Task: estimate the r²SCAN+U and HSE06 result for double perovskite Sr2NiTeO6 (C2/m).
Answer: electronic permittivity 3.79, ionic permittivity 10.2, refractive index 1.95, birefringence 0.013, reflectance below the gap 0.103 and electronic polarisability 14.3 Å³ per formula unit

Task: estimate the HSE06 hybrid DFT result for KDy(CO3)2 (C2/c).
Answer: electronic permittivity 2.60, refractive index 1.61, birefringence 0.119, reflectance below the gap 0.055 and electronic polarisability 10.8 Å³ per formula unit

Q: What does HSE06 hybrid DFT give for lead titanium oxide (Pb15TiO17) (Pmm2)?
A: The electronic permittivity is 5.80, the refractive index is 2.41, the birefringence is 0.112, the reflectance below the gap is 0.171 and the electronic polarisability is 90.4 Å³ per formula unit.

Task: estimate the HSE06 hybrid DFT result for Ca5As3F (I4/mcm).
Answer: electronic permittivity 7.63, refractive index 2.76, birefringence 0.117, reflectance below the gap 0.219 and electronic polarisability 35.4 Å³ per formula unit

Q: What does HSE06 hybrid DFT give for strontium hafnium oxide (SrHfO3) (P4/mbm)?
A: The electronic permittivity is 3.88, the refractive index is 1.97, the birefringence is 0.015, the reflectance below the gap is 0.107 and the electronic polarisability is 8.02 Å³ per formula unit.

Q: What does r²SCAN and r²SCAN+rVV10 give for CaLaAsS (R3m)?
A: The electronic permittivity is 8.05, the ionic permittivity is 11.6, the refractive index is 2.84, the birefringence is 0.213, the reflectance below the gap is 0.229 and the electronic polarisability is 17.8 Å³ per formula unit.

Task: estimate the r²SCAN+U and HSE06 result for rutile FeF2 (P42/mnm).
Answer: electronic permittivity 2.39, ionic permittivity 4.25, refractive index 1.55, birefringence 0.006, reflectance below the gap 0.046 and electronic polarisability 2.78 Å³ per formula unit
Experiment gives it a refractive index of 1.524 (at 589 nm, greatest principal value).

Q: What does r2SCAN meta-GGA give for La2OSeF2 (P6_3/m)?
A: The electronic permittivity is 4.42, the ionic permittivity is 11.1, the refractive index is 2.10, the birefringence is 0.164, the reflectance below the gap is 0.126 and the electronic polarisability is 14.5 Å³ per formula unit.

Q: What does HSE06 hybrid DFT give for CaAlSiN3 (P2_1)?
A: The electronic permittivity is 4.25, the refractive index is 2.06, the birefringence is 0.037, the reflectance below the gap is 0.120 and the electronic polarisability is 8.70 Å³ per formula unit.

Task: estimate the r2SCAN meta-GGA result for ullmannite-type IrSbSe.
Answer: electronic permittivity 15.9, ionic permittivity 4.51, refractive index 3.99, birefringence 0.000, reflectance below the gap 0.359 and electronic polarisability 12.0 Å³ per formula unit

Task: estimate the HSE06 hybrid DFT result for half-Heusler HfCoBi.
Answer: electronic permittivity 16.7, refractive index 4.09, birefringence 0.000, reflectance below the gap 0.368 and electronic polarisability 11.7 Å³ per formula unit

Task: estimate the r²SCAN+rVV10 and HSE06 result for C13H9MnNO5 (Imma) (remark: has imaginary modes).
Answer: electronic permittivity 2.71, ionic permittivity 1.27, refractive index 1.65, birefringence 0.154, reflectance below the gap 0.060 and electronic polarisability 28.0 Å³ per formula unit